DFT results

Task: estimate the PET-MAD-S 1.6 (machine-learned potential) result for CaZn2P2 (space group P-3m1, No. 164).
Answer: enthalpy of formation -0.9 eV/atom

Task: estimate the LDA result for Al4Sb3Bi (space group Pmm2, No. 25).
Answer: volume per atom 29 Å3/atom